Simulation summary

We ran HSE06 on BaPbLa2Ga2O8 (#4) (temperature: 300) and found that its HSE06 lattice thermal conductivity along the most conductive direction at 300 K is 1.34 W/m·K, its mean phonon thermal conductivity κ_ph at 300 K for isotopically pure material (Boltzmann transport, HSE06) is 1.30 W/m·K, its four-phonon scattering fraction for heat-carrying phonons at 300 K (BTE, HSE06) is 10.2 %, its thermal-conductivity-weighted median phonon mean free path at 300 K from HSE06 BTE calculations is 23.1 nm, its 300 K lattice thermal conductivity (LTC) along a from the Peierls–Boltzmann equation using HSE06 is 1.32 W/m·K and its κ_lat along the b axis at 300 K from the phonon Boltzmann equation in HSE06 is 1.30 W/m·K.
We ran HSE06 on BaLa4Si3O13 (#147) (temperature: 300) and found that its HSE06 lattice thermal conductivity along the most conductive direction at 300 K is 1.55 W/m·K, its mean phonon thermal conductivity κ_ph at 300 K for isotopically pure material (Boltzmann transport, HSE06) is 1.40 W/m·K, its four-phonon scattering fraction for heat-carrying phonons at 300 K (BTE, HSE06) is 15.6 %, its thermal-conductivity-weighted median phonon mean free path at 300 K from HSE06 BTE calculations is 14.5 nm, its 300 K lattice thermal conductivity (LTC) along a from the Peierls–Boltzmann equation using HSE06 is 1.32 W/m·K and its κ_lat along the b axis at 300 K from the phonon Boltzmann equation in HSE06 is 1.32 W/m·K.